Simulation summary

According to B2GP-PLYP-D3(BJ)//ωB97X-D3(BJ), gaseous HNMe2 (name: dimethylamine) has a VIE of 8.92 eV and an ionization energy (adiabatic) of 8.17 eV.
At the HSE06 level, C substituting for N in a TiN(001)/monoclinic HfO2(010)/TiN(001) stack carrying 3.7 extra O atoms per nm² (interface 1, electrode-side interfacial plane, coordination 5 Ti, 9.4×10^13 cm^-2) (remark: one site in one model; only its sign was checked against measurements) shows an electron barrier shift (positive for an increase in effective work function) of 0.00 eV.
At the r²SCAN on HSE06 geometries level, the (Si_In–N_O) defect complex in cubic indium oxide (charge +1, spin 1/2, on the In site with 6 O at a mean 2.19 Å, about C1 symmetry, nucleus: In with 1 N at 2.08 Å and 5 O at 2.16 to 2.48 Å, 2.08 Å from the atom with the most spin) (remark: this charge is never the stable one) shows a NQCC of ¹¹⁵In of -273 MHz and a net unpaired spin inside the atomic Voronoi polyhedron of -0.010 electrons.
According to LAK on r²SCAN geometries, an O atom (bonded to 2 In, 1 Ga and 1 Zn; 3.11 Å from the defect) at an O vacancy (charge +2; the missing O was bonded to 3 In and 1 Zn; nearest metals In at 2.1 Å, In at 2.4 Å, Zn at 2.5 Å, In at 2.8 Å and Zn at 3.1 Å) in amorphous In-Ga-Zn-O (In:Ga:Zn = 2:1:1) (remark: such values missed their lab check; a learned potential made the glass; includes a lasting rearrangement of the glass; the sign means little, as η is near 1) has a C_Q (e²qQ/h) of ¹⁷O of -1.94 MHz.
According to r2SCAN, the bound B–vacancy pair, with the vacancy on the Ti site, in cubic titanium carbide (space group Fm-3m, No. 225) (B coordinated to 4 C, host C in off-lattice positions) has a B Bader charge of 1.73 e and a V_Bader(B) of 2.9 Å^3.
According to RPBE//r²SCAN+rVV10, the reaction Zr* + 4 F* + 2 THF(g) → Zr vacancy + ZrF4(THF)2(g) at a top Zr atom (originally bonded to 6 F) on ZrF4(100) in the β phase (periodic surface cell, 1.54 nm² in area) (remark: not checked against measurements) has a ΔE_overall per atom removed of -0.11 eV.
At the optB88-vdW//rev-vdW-DF2 level, *CCH2CH2C → *CCH2CHC + *H over Ir(111) (remark: the same calculation in rev-vdW-DF2 missed its lab check) shows a reaction barrier measured from the adsorbed reactant of 1.08 eV.
According to PBEsol, rutile TiO2 with 1 Bi for Ti and 1 F for O in 8 formula units (lowest arrangement found, stress-free, space group Cm, the ideal rutile cell's axes a ≤ b) (remark: not checked against measurements; undoped rutile TiO2 comes out much too soft; includes local shifts around the defects) has a mean Ti polar displacement along the a axis of 0.033 Å, an average Ti polar off-centering along b of 0.033 Å, a mean polar displacement Δ_Ti along c of 0.006 Å and an ionic polarization calculated from formal charges of 4.2 μC/cm².
At the optB88-vdW//r²SCAN+rVV10 level, the reaction Ru(tmm)(CO)3 → Ru(tmm)(CO)2* + CO* (Ru(tmm)(CO)3 = tricarbonyl(trimethylenemethane)ruthenium) at a full inhibitor layer of 1,2,4-triazole (bound by triazole → C2H3N3*; 3.8 per nm²), less one molecule per cell, on bare Ru(0001) (1.57 nm² cell) (remark: not checked against measurements; the inhibitors move aside, over an unknown barrier) shows a reaction energy with the products still adsorbed, referenced to the separated reactants of -1.57 eV.
At the r2SCAN level, the O impurity in a Σ5(001) twist boundary of FCC Cu (areal solute density 1.56 atoms/nm²) (remark: this method missed its lab check) shows a minimum segregation energy over all sites, relative to the most stable bulk Cu site (negative if bound) of -0.85 eV.
According to transition-state theory on r²SCAN+rVV10, the reaction SiH4(g) → SiH3* + H* (dissociative adsorption) at the two atoms of one dimer (bare Si and bare Si) on clean 2×1-reconstructed Si(001) surface with one Ga impurity just beneath the reaction site (slab model with a 2.36 nm² lateral cell) (remark: this method missed its lab check on barriers) has a lg(k/s⁻¹), adsorbed state → TS, at 800 °C of 10.6 and a lg(k/s⁻¹), adsorbed state → TS, at 1000 °C of 10.8.
At the CCSD(T)//PBE0-D3(BJ) level, the gas-phase reaction SiF3(NCO) → SiF3 + NCO (remark: not checked against measurements) shows a bond-breaking enthalpy at 298 K of 533.5 kJ mol⁻¹.